Computed values

formula, space group, case, functional, formation energy [eV]
orthorhombic BeAuSb, Cmc2₁, "neutral gold vacancy, 24-atom cell, from the pure elements", MACE-MPA-0 (machine-learned potential), 0.35
KCrP2S7, C2, "neutral S vacancy (site 4 of 4), 33-atom cell, from the pure elements", PBE, 1.05
Ga3AlAs4, I222, "neutral Al vacancy, under +0.5% of biaxial strain in the (100) plane, 32-atom cell, from the pure elements", PET-OMAD-S (machine-learned potential), 3.35
orthorhombic AlGa₃N₂As₂, Cmm2, "neutral arsenic antisite on the gallium site (site 1 of 2), 32-atom cell, from the pure elements", PBEsol, 1.25